We ran DFT-PBE on a two-dimensional (2D) nanosheet of tungsten telluride WTe2 and found that its IP is 4.59 eV.

When the (110) surface of CoNiGeSi (Pmc21) (8.4 Å film) is calculated with DFT-PBEsol, the calculated electronic band gap is 0.00 eV.